First-principles data

HgTe (space group F-43m), Mn substituting for Hg, 1 in 16 by PBEsol -> net magnetic moment of the simulation cell (spin only) 4.926 μ_B, largest local spin magnetic moment μ_spin 4.175 μ_B
Si6TaTi2(001) (space group #21), thickness t = 6.5 Å by HSE06 -> calculated band gap Eg 0.0 eV